Simulation summary

NaCu7O4 (space group C2/m); PBE+D3(BJ) (remark: doubtful: it includes the strain energy of another functional's geometry); formation energy: -0.46 eV/atom
ZrTaNb₂N₄ (space group R3̄m, No. 166), under 12 GPa; GGA-PBEsol; change in volume: -3.425 %
ZrO2 (space group P42/nmc), +2% uniaxial strain along [110]; r²SCAN; calculated smallest direct gap: 4.602 eV [experiment: ZrO2 (tetragonal, P42/nmc): smallest direct gap = 5.87 eV (film, nanostructure, 5 nm layers in Al2O3 nanolaminate, Al2O3 absorption subtracted, optical transmission and reflection)]
Ti₂N₂O (space group Cc, No. 9), under biaxial strain of -3.6% in the (001) plane; GGA-PBE; energy relative to the unstrained cell: 40.57 meV/atom; mean in-plane stress, positive in tension: -17.34 GPa
Ba₂LaSbO₆ (space group Fm3̄m, No. 225); HSE06@PBE; calculated band gap: 5.90 eV
SnZnS₂ (space group P4/mmm, No. 123); DFT-LDA; volume: 17.6 Å³/atom
NaTmO2 (space group I41/amd), -3% biaxial strain in the (001) plane; GGA-PBE; largest spin moment on one atom: 1.826 μB; energy relative to the unstrained cell: 19.27 meV/atom; mean in-plane stress, positive in tension: -7.690 GPa
Hf₂ZrNiSi₄ (space group Pm, No. 6); MACE-MPA-0 (machine-learned potential); lowest optical phonon at the zone centre (negative if imaginary): 85.89 cm⁻¹
Sc₂TaBiO₈ (space group I4̄, No. 82), at the lattice parameters of Sc₂TaNbO₈; vdW-DF2; hole mass (harmonic mean over directions): 1.771 m_e
lithium scandate (space group C2/c, No. 15), at the lattice parameters of LiAuO₂; GGA-PBEsol; hole mass (harmonic mean over directions): 1.024 m_e
Cd₂TiSnO₆ (space group R3, No. 146), under biaxial strain of +1.6% in the (0001) plane; GGA-PBEsol; calculated band gap: 2.04 eV
scheelite calcium tungstate, under biaxial strain of -3% in the (001) plane; GGA-PBE; hole mass (harmonic mean over directions): 2.112 m_e; energy relative to the unstrained cell: 13.61 meV/atom; mean in-plane stress, positive in tension: -5.441 GPa
In2AgZn (space group Fm-3m); rev-vdW-DF2; volume: 21.8 Å³/atom
VNbTe₅ (space group Amm2, No. 38); PET-OMat-S (machine-learned potential); lowest optical phonon at the zone centre (negative if imaginary): 14.19 cm⁻¹
NbMoV2Se8 (space group Pmmm); WC (remark: doubtful); magnetic moment: 0.10 μB/atom
MgCl2 (space group P63/mmc); GGA-PBEsol; bulk modulus: 37 GPa